Calculated properties

r2SCAN+rVV10 predicts that the reaction C-C + HBr → C-Br + H-C of one molecule with one C-C bond in hydrogenated amorphous carbon (a-C:H) with 36% H (modelled as C96H54) (at one 1.57 Å bond picked as typical, with the attacked C bonded to 1 H and 3 C, and the leaving C to 4 C at angles of 98°, 104° and 121° to the bond, in the product) (remark: the glass is a bond-switching model; the product is barely a minimum) has a Bader charge of the attacked C of -0.07 e, a Bader charge of the leaving C of 0.03 e, a Bader charge of the molecule's Br of -0.20 e and a Bader charge of the transferred H of -0.01 e.